When substitutional K on the Ta site in amorphous Ta50Si20N30 (site average) is calculated with DFT-r2SCAN (remark: not checked against measurements; a learned potential made the glass; some hops differ from the host atom's; only 2 sites gave a value; sites were chosen for an easy hop of the host's atom), the defect-pair binding energy with a neighbouring V_Ta (positive: attractive, negative: repulsive) is 1.34 eV. We ran PBEsol on r2SCAN geometries on substitutional Ga on the Ta site in amorphous Cu50Ta50 (site average) (remark: not checked against measurements; a learned potential made the glass; only 2 sites gave a value; sites were chosen for an easy hop of the host's atom) and found that its defect-pair binding energy with a neighbouring V_Ta (positive: attractive, negative: repulsive) is -0.05 eV and its ΔE‡ for the hop into a neighboring Ta vacancy is 0.22 eV. We ran PBEsol on r2SCAN geometries on substitutional V on the Ta site in amorphous TaB2 (site average) (remark: not checked against measurements; a learned potential made the glass; sites were chosen for an easy hop of the host's atom) and found that its defect-pair binding energy with a neighbouring V_Ta (positive: attractive, negative: repulsive) is -0.17 eV, its ΔE‡ for the hop into a neighboring Ta vacancy is 1.41 eV and its activation energy offset from tantalum self-diffusion by vacancy hopping (migration energy difference minus vacancy binding energy) is -0.38 eV.